Calculated properties

compound; symmetry; case; method; remark; Marcus capture barrier (electron capture at charge +1) [eV]
beta-Ga2O3; C2/m; Ca on Ga's site next to a vacancy of Ga, on the Ga site with 4 O neighbours at a mean 1.84 Å and the Ga site with 6 O neighbours at a mean 2.00 Å, net spin 1 μB at charge +1 and 2 μB at charge 0; HISS; "the same atoms are lower as another defect; the spin is unsure; may be a broken-symmetry spin state; the carrier's state changes on the way, so the curve is extrapolated; such barriers missed their lab check, and real ones can be far lower"; 0.83